Cu2O (Pn-3m, No. 224), (Va_Cu + Zn_Cu) complex, charge 0, atom: Cu with 2 O at 1.85 to 1.86 Å, 2.7 Å from the defect
functional: HSE06 ΔSCF on r2SCAN geometries
remark: such values missed their lab check, which had only other elements
E_B(Cu 2p) − E_B(Cu 2p, perfect crystal): 0.16 eV

m-HfO2, (Cu_i + Ba_Hf) complex, charge -1, atom: Cu with 4 O at 1.96 to 2.09 Å and 3 Hf at 2.50 to 2.80 Å, part of the defect
functional: HSE06 ΔSCF on r2SCAN geometries
remark: such values missed their lab check, which had only other elements
Cu 2p BE shift referenced to the copper-on-hafnium defect with charge -3: 2.69 eV